formula, space group, system, method, remark, result
Ge2VF8, C2/m, "neutral F vacancy (next to 1 V), 33-atom cell", HSE06+D3(BJ), doubtful, calculated largest gap near E_F 1.791 eV
BaMg2Ag2Ga2, R-3m, -, PET-OMat-S (machine-learned potential), -, elastic constant C44 21.82 GPa; isotropic Poisson ratio (VRH) 0.308; aggregate compressional wave velocity V_P 3.555 km s⁻¹; S-wave velocity of the polycrystalline material 1.872 km s⁻¹; Debye temperature from elastic wave velocities 216.7 K
(100) CaCo2Si2 surface, I4/mmm, 9.6 Å film, GGA-PBEsol, -, average nearest-neighbor distance ⟨d_NN⟩ 2.371 Å; geometric slab thickness excluding atomic radii 7.905 Å; minimum atomic pair distance r_min 2.184 Å
(010) ScZnSn surface, Pnma, 8.6 Å film, HSE06, -, electronic DOS in a window of about ±0.2 eV centered on the Fermi energy 0.438 states/eV per atom
VFe4AlSi2, R-3m, -, r²SCAN, -, length of lattice vector a 3.922 Å; c-axis length 19.25 Å; density 6.947 g/cm3; average nearest-neighbor distance ⟨d_NN⟩ 2.387 Å; minimum atomic pair distance r_min 2.379 Å
L12 CrPt3, Pm-3m, "Ir substituting for Cr, 1 in 8", GGA-PBEsol, doubtful, "length of lattice vector a 3.867 Å; doped-site bond distance d_avg, averaged over the 12 nearest neighbours 2.751 Å; ΔV/V (per-atom volumes) 0.413 %"
NaLiO2, Cmcm, -, GGA-PBEsol, -, conduction-band effective mass 1.07 m_0
(11-20) CoPt surface, R3m, 5.3 Å film, GGA-PBEsol, -, WF 5.03 eV